We ran PBEsol on Ag2GaAlO4 (P-3m1) and found that its elastic stiffness coefficient c33 is 467.9 GPa and its elastic stiffness coefficient c44 is 17.79 GPa.